Computed values

formula	symmetry	functional	ΔHf [eV atom⁻¹]
monoclinic ordered KBr0.5Cl2.5	C2/m, no. 12	r²SCAN+rVV10	-1.23